formula & space group & functional & L* & a* & CIELAB b* & CIELAB chroma \\
\hline
DyRuB₂ & Pnma & r2SCAN & 76 & -1 & 9 & 9 \\
Sc₆Sn₂C & Fm-3m & r2SCAN & 70 & 1 & -2 & 3 \\